First-principles data

r2SCAN-D4//ωB97X-D3(BJ) predicts that the gas-phase dissociative electron attachment e⁻ + Te(NHMe)(NEtMe) → Te(NEtMe) + NHMe⁻ (remark: not checked against measurements) has a thermochemical threshold energy at 0 K of 1.48 eV. B2GP-PLYP-D3(BJ)//ωB97X-D3(BJ) gives the gas-phase dissociative electron attachment e⁻ + TiH(iPr)3 → TiH(iPr)2 + iPr⁻ (remark: not checked against measurements) a thermochemical threshold energy at 0 K of 2.86 eV. CCSD(T)//ωB97X-D3(BJ) predicts that ion-pair production in the gas phase (e + MoO2Cl2(OH2) → MoOCl2(OH2)⁺ + O⁻ + e) (remark: not checked against measurements; some of this molecule's thresholds have a large triples correction) has a thermochemical threshold energy at 0 K of 12.39 eV. CCSD(T)//ωB97X-D3(BJ) predicts that the gas-phase dissociative electron attachment e⁻ + YCl2(NEt2) → YCl2⁻ + NEt2 (remark: not checked against measurements) has a thermochemical threshold energy at 0 K of 2.28 eV.